Computed values

compound	symmetry	system	method	result
ZrCoBi	F-43m, #216	uniaxial [110] strain of +2%, laterally clamped	DFT (r2SCAN)	E(ε) − E(0) 5.176 meV per atom; σ<sub>uniaxial</sub> (tensile > 0) 4.111 GPa
KNbO<sub>3</sub>	Amm2, #38	[001], [100] shear strain component = +3.38%	DFT (r2SCAN)	E(ε) − E(0) 3.811 meV per atom; shear stress component 2.895 GPa